Formula, Space group, System, Theory, Volume [Å^3/atom]
tetragonal As4Pd4Zr3, I-42m, -, MS1, 20.1
Pd2Tl3, P-3m1, -2.4% biaxial strain in the (10-10) plane, DFT-HSE06, 21.9